Computed values

According to r2SCAN+rVV10, a single W adatom on one pseudomorphic layer of Zn grown on Cu(111) (remark: not checked against measurements; the adatom is metastable, as it's lower once it enters or rearranges the surface; functionals disagree on its spin; the added element's arrangement is assumed) has a barrier for replacement of a surface-layer atom by the adatom (exchange process) of 0.873 eV.
At the r2SCAN+rVV10 level, a single W adatom on Al(111) with Mg in a quarter of its top layer (remark: not checked against measurements; the adatom is metastable, as it's lower once it enters or rearranges the surface; a lower route may have been missed; functionals disagree on its spin; the added element's arrangement is assumed) shows a barrier for replacement of a surface-layer atom by the adatom (exchange process) of 0.269 eV.
At the r2SCAN+rVV10 level, Ni_1 on Mo(211) (remark: this method missed its lab check on barriers; the program warned about an electronic state; the slab's magnetism may be an artefact) shows a barrier for replacement of a surface-layer atom by the adatom (exchange process) of 1.599 eV.
At the GGA-PBEsol level, one ruthenium adatom on a 1×1 commensurate cobalt overlayer two atomic layers thick on Rh(111) (remark: not checked against measurements; it's partly embedded in the top layer; functionals disagree on its spin; the added element's arrangement is assumed) shows a barrier for replacement of a surface-layer atom by the adatom (exchange process) of 0.372 eV.